HSE06 run on diamond cubic Si, Ta at an interstitial site (Ta_{i}), charge +2, spin 3/2, about Td symmetry, nucleus: Si with 4 Si at 2.35 to 2.36 Å, 4.54 Å from the atom with the most spin, mean of 12 alike (remark: sensitive to the k-mesh) finished: Voronoi spin population of the atom = 0.008 electrons, s contribution to the site's PAW-sphere spin magnetisation = 0.001 electrons, Np↑ − Np↓ in the atom's PAW sphere = -0.002 electrons, atomic d spin population ρd (PAW sphere) = 0.002 electrons
r2SCAN on HSE06 geometries run on 4H-SiC (P63mc), N on C's site next to a vacancy of Si, 4H polytype, charge -1, spin 1, on the hexagonal site of C and the quasi-cubic site of Si, about Cs symmetry, nucleus: Si with 4 C at 1.82 to 1.92 Å, 3.67 Å from the atom with the most spin finished: Voronoi spin population of the atom = 0.001 electrons
r2SCAN on HSE06 geometries run on baddeleyite-type HfO2, Cu at an interstitial site (Cu_{i}), charge 0, spin 1/2, about C1 symmetry, nucleus: Hf with 7 O at 2.08 to 2.30 Å and 1 Cu at 2.57 Å, 2.57 Å from the atom with the most spin (remark: this charge is never the stable one) finished: Voronoi spin population of the atom = 0.150 electrons